{"formula": "ZnCo2Se4", "sg": "Fd-3m", "xc": "MACE-MPA-0 (machine-learned potential)", "longitudinal acoustic velocity (polycrystalline average) [km s⁻¹]": 4.719, "transverse sound velocity vt of the polycrystalline aggregate [km s⁻¹]": 2.483, "elastic-constant Debye temperature TD [K]": 309.3}
{"formula": "Li₂LaSn", "sg": "#225", "xc": "MACE-MPA-0 (machine-learned potential)", "longitudinal acoustic velocity (polycrystalline average) [km s⁻¹]": 4.388, "transverse sound velocity vt of the polycrystalline aggregate [km s⁻¹]": 2.640, "elastic-constant Debye temperature TD [K]": 312.8}
{"formula": "LuAg", "sg": "Pm-3m", "xc": "PET-MAD-S 1.6 (machine-learned potential)", "longitudinal acoustic velocity (polycrystalline average) [km s⁻¹]": 3.289, "transverse sound velocity vt of the polycrystalline aggregate [km s⁻¹]": 1.686, "elastic-constant Debye temperature TD [K]": 201.2}
{"formula": "rock-salt zirconium monocarbide", "xc": "PET-OMAD-S (machine-learned potential)", "longitudinal acoustic velocity (polycrystalline average) [km s⁻¹]": 7.880, "transverse sound velocity vt of the polycrystalline aggregate [km s⁻¹]": 4.588, "elastic-constant Debye temperature TD [K]": 649.2, "experimental value": "longitudinal speed of sound 8.24 km/s (298 K), Debye temperature 649 K (NaCl type, calorimetric)"}
{"formula": "cubic mercury(II) fluoride", "case": "lattice fixed to that of CdF₂", "xc": "PET-OMAD-S (machine-learned potential)", "longitudinal acoustic velocity (polycrystalline average) [km s⁻¹]": 4.286, "transverse sound velocity vt of the polycrystalline aggregate [km s⁻¹]": 1.330, "elastic-constant Debye temperature TD [K]": 191.6}
{"formula": "rock-salt GaAs", "sg": "Fm-3m", "xc": "GFN1-xTB (tight binding)", "longitudinal acoustic velocity (polycrystalline average) [km s⁻¹]": 4.044, "transverse sound velocity vt of the polycrystalline aggregate [km s⁻¹]": 1.976, "elastic-constant Debye temperature TD [K]": 244.9, "experimental value": "GaAs (F-43m): longitudinal speed of sound 5.09 km/s (298 K), transverse speed of sound 3.35 km/s (300 K), Debye temperature 363 K (single crystal, 300 K, calorimetric)"}
{"formula": "Pb₂AlTaO₆", "sg": "#225", "xc": "MACE-MPA-0 (machine-learned potential)", "longitudinal acoustic velocity (polycrystalline average) [km s⁻¹]": 5.363, "transverse sound velocity vt of the polycrystalline aggregate [km s⁻¹]": 2.908, "elastic-constant Debye temperature TD [K]": 415.7}
{"formula": "Mo3Ni", "sg": "Pm-3m", "xc": "MACE-MPA-0 (machine-learned potential)", "longitudinal acoustic velocity (polycrystalline average) [km s⁻¹]": 5.788, "transverse sound velocity vt of the polycrystalline aggregate [km s⁻¹]": 2.444, "elastic-constant Debye temperature TD [K]": 337.9}
{"formula": "TiSiO4", "sg": "F-43m", "case": "started as F-43m", "xc": "rigid-ion Morse (force field)", "longitudinal acoustic velocity (polycrystalline average) [km s⁻¹]": 8.934, "transverse sound velocity vt of the polycrystalline aggregate [km s⁻¹]": 4.216, "elastic-constant Debye temperature TD [K]": 520.2}
{"formula": "ordered Sc₀.₅In₀.₅N", "sg": "#227", "xc": "GGA-PBEsol", "longitudinal acoustic velocity (polycrystalline average) [km s⁻¹]": 7.219, "transverse sound velocity vt of the polycrystalline aggregate [km s⁻¹]": 4.088, "elastic-constant Debye temperature TD [K]": 593.5}
{"formula": "Ti₃Ag", "sg": "#221", "xc": "MACE-MPA-0 (machine-learned potential)", "longitudinal acoustic velocity (polycrystalline average) [km s⁻¹]": 4.693, "transverse sound velocity vt of the polycrystalline aggregate [km s⁻¹]": 1.689, "elastic-constant Debye temperature TD [K]": 221.7}
{"formula": "copper (Cu)", "xc": "GFN1-xTB (tight binding)", "longitudinal acoustic velocity (polycrystalline average) [km s⁻¹]": 3.649, "transverse sound velocity vt of the polycrystalline aggregate [km s⁻¹]": 1.681, "elastic-constant Debye temperature TD [K]": 234.1, "experimental value": "longitudinal speed of sound 4759 m/s (293 K), transverse speed of sound 2325 m/s, or 2.325 km/s (fcc), Debye temperature 320 K (approximate, rounded value)"}